Calculated properties

formula; space group; case; method; spread of the onset of absorption between polarisations [eV]; absorption coefficient at 589 nm [per μm]; limiting solar efficiency of a film 500 nm thick [%]; electronic permittivity by independent particles; Abbe number
Na8CeZr3O12; C2; gap: HSE06, wavelength: 589, thickness: 500; r²SCAN with independent particles and HSE06's gap; 0.26; 0.00; 0.0; 3.25; 39.3